DFT results

formula	symmetry	theory	volume [Å³/atom]
AlSn2Se5F	Cm	r2SCAN+rVV10	25.0
Ta₆ScGe	F4₁32	r2SCAN meta-GGA	17.9
Mn₂Ti₄Ge₅	Ibam	r2SCAN meta-GGA	15.1
Ga₃CuO₅	P2₁/m	r2SCAN meta-GGA	10.7
Ni₁₇La₂	P6/mmm	r2SCAN meta-GGA	12.8
WPtCl₆	C2/m	HSE06+D3	23.8
VMg₅O₆	P4/mmm	r2SCAN meta-GGA	9.4
Nb2RuTe6	C2/m	r2SCAN+rVV10	26.5